Ca4O(PO4)2 (space group P21), (100) surface, ending in Ca (out of CaO) over Ca, O (out of CaO), 2 O and O
functional: r2SCAN
Δz of surface Ca (positive away from the slab center): -0.49 Å

BiZn₂VO₆ (001) (space group P1̄), O (out of VO₂) termination above VO (out of VO₂) and O
functional: r2SCAN
Δz of surface O (positive away from the slab center): -0.44 Å

Al₂S₃ (0001) (space group R3̄c), Al termination above 3 S
functional: r2SCAN
Δz of surface Al (positive away from the slab center): -1.86 Å

Na2ZnCl4 (space group Pnma), (010) surface, ending in half a plane of Na over Cl
functional: r2SCAN
Δz of surface Na (positive away from the slab center): -0.45 Å